With r²SCAN+D3(BJ), we obtain for a neutral V_Sb center (site 5 of 5) in BiSb5Se2Te7 (P3m1) (45-atom cell) a calculated widest gap near the Fermi level of 0.382 eV and a calculated gap between filled and empty levels of 0.000 eV.

With DFT (PBEsol), we obtain for a neutral Ni vacancy in LiZrNiIn (F-43m) (32-atom cell) a calculated widest gap near the Fermi level of 0.393 eV and a calculated gap between filled and empty levels of 0.393 eV.

With PBEsol+SOC, we obtain for beta-Sr2SiO4 a calculated widest gap near the Fermi level of 4.509 eV and a calculated gap between filled and empty levels of 4.509 eV.

With r2SCAN meta-GGA, we obtain for Pb3TiSn2O9 (P3m1) a calculated widest gap near the Fermi level of 3.010 eV and a calculated gap between filled and empty levels of 3.010 eV.

With HSE06 hybrid DFT, we obtain for an I_Se center (site 3 of 5) in Ge8SSe7 (Pm) (1 in 14) a calculated widest gap near the Fermi level of 1.246 eV and a calculated gap between filled and empty levels of 0.000 eV.

Calculations on Li2Ba2SbBi (P-6m2) with PBEsol+U yield a calculated widest gap near the Fermi level of 0.626 eV and a calculated gap between filled and empty levels of 0.626 eV.

In the lab, undoped GaN (zincblende, F-43m) shows a band gap of 3.24 eV (300 K, direct). Calculations on a W_Ga center in β-GaN (1 in 16) with HSE06 hybrid DFT (remark: doubtful: the moment doesn't fit the electron count, so bands are partly filled on this k-mesh) yield a calculated widest gap near the Fermi level of 2.099 eV, a calculated gap between filled and empty levels of 0.000 eV, a net spin moment of the cell of 2 μB and a largest spin moment on one atom of 1.039 μB.

Calculations on an Al_Sn center in PbSnSSe (R-3m) (1 in 8) with HSE06 hybrid DFT yield a calculated widest gap near the Fermi level of 0.417 eV and a calculated gap between filled and empty levels of 0.000 eV.

Calculations on a neutral V_P center in LiMnPO4 (Cmcm) (28-atom cell) with DD-r²SCANH (remark: not the ground state; doubtful) yield a calculated widest gap near the Fermi level of 1.690 eV and a calculated gap between filled and empty levels of 1.690 eV.

With HSE06 hybrid DFT, we obtain for an As_O center (site 4 of 4) in La3InO6 (Cmc21) (1 in 24) a calculated widest gap near the Fermi level of 1.592 eV, a calculated gap between filled and empty levels of 1.592 eV, a net spin moment of the cell of 1 μB and a largest spin moment on one atom of 0.465 μB.

Calculations on a neutral Zn interstitial in Cu2ZnSnS4 (P-42c) (32-atom cell) with evGW@r²SCAN yield a calculated widest gap near the Fermi level of 0.517 eV and a calculated gap between filled and empty levels of 0.517 eV.

Calculations on a neutral V_Sc center (6-fold site) in Sc3AlO6 (C2/m) (40-atom cell) with HSE06 hybrid DFT yield a calculated widest gap near the Fermi level of 3.267 eV, a calculated gap between filled and empty levels of 0.000 eV, a net spin moment of the cell of 3 μB and a largest spin moment on one atom of 0.682 μB.